CrAu8 (space group I4/mmm)
functional: MACE-MPA-0 (machine-learned potential)
incompressibility: 135 GPa

TaLaMg2O6 (space group R-3), +3% uniaxial deformation along [11-20]
functional: r2SCAN
remark: doubtful
hole effective mass (harmonic mean over directions): 2.632 m_e

Pb2SnZnS4 (space group Pm), at 2 GPa
functional: HSE06
average volume per atom: 26.3 Å3/atom

SnRb2Cl4 (space group C2/m)
functional: WC
formation energy per atom: -1.72 eV/atom

Fe3Mn (space group R-3m)
functional: PET-OMat-S (machine-learned potential)
incompressibility: 170 GPa

ordered Ge0.75Si0.25 (space group Imm2)
functional: OFR2
average volume per atom: 21.8 Å3/atom

MoB (space group I41/amd), -3% uniaxial strain along [001]
functional: MACE-MPA-0 (machine-learned potential)
E_strained − E_unstrained: 11.87 meV atom⁻¹
σ (uniaxial, tension positive): -12.43 GPa

MgIn2O4 (magnesium indium oxide) (space group Cmce)
functional: mBEEF
remark: doubtful: it includes the strain energy of another functional's geometry
formation energy per atom: -1.98 eV/atom